{"compound": "In₂MgBa", "space_group": "Fm-3m", "method": "r2SCAN meta-GGA", "mass density [g/cc]": 5.424, "avg. NN distance rNN [Å]": 3.388, "length of lattice vector a [Å]": 7.825, "mean distance d_avg of the 8 nearest atoms from the Ba site [Å]": 3.388}
{"compound": "SnCa₈GeP₂", "space_group": "I4/mmm", "method": "r2SCAN meta-GGA", "mass density [g/cc]": 2.680, "avg. NN distance rNN [Å]": 3.045, "length of lattice vector a [Å]": 7.094, "c [Å]": 14.14, "mean separation ⟨d⟩ between germanium and its 8 closest neighbors [Å]": 3.063, "mean separation ⟨d⟩ between tin and its 8 closest neighbors [Å]": 3.145}